First-principles data

adsorbate-free In2O3(111) (bixbyite), reaction InCl3(N2H4)* + 3 H* (on O) → In vacancy holding 3 H + InCl3(N2H4)(g) at a top In atom (originally bonded to 5 O), 1.78 nm² cell; r2SCAN+rVV10 (remark: not checked against measurements; a state may be metastable; the last uptake includes an O atom's return to its site); desorption energy (E_des) of the etch product: 3.10 eV
F-terminated m-ZrO2(-111) (18.0 F nm⁻²), reaction ZrH3* + F* → Zr vacancy + ZrH3F(g) at a top Zr atom (originally bonded to already come out onto the surface, 6.4 Å from its site, and has 6 F), in a rebuilt form of the surface, 1.33 nm² cell; HSE06-D3(BJ)//r2SCAN+rVV10 (remark: not checked against measurements; includes a rearrangement of the surface; the surface has many rebuilt forms, and lower ones may exist; the surface is metastable, as it has a lower form); desorption energy (E_des) of the etch product: 3.96 eV
α-AlF3(01-12) with one extra AlF3 formula unit, reaction Al(NMe2)* + 2 F* → AlF2(NMe2)(g) at the added Al atom (originally bonded to 5 F), 1.92 nm² cell; ωB97M-V//r2SCAN+rVV10 (remark: not checked against measurements); desorption energy (E_des) of the etch product: 3.91 eV
fluorinated α-Al2O3(0001), with 10.2 F per nm², reaction Al(PMe3)2* + 3 F* → Al vacancy + AlF3(PMe3)2(g) at a top Al atom (originally bonded to 3 F and 3 O), in a rebuilt form of the surface, 1.37 nm² cell; ωB97M-V//r2SCAN+rVV10 (remark: not checked against measurements; a state may be metastable; the starting site has a lower form; the surface has many rebuilt forms, and lower ones may exist); desorption energy (E_des) of the etch product: 4.69 eV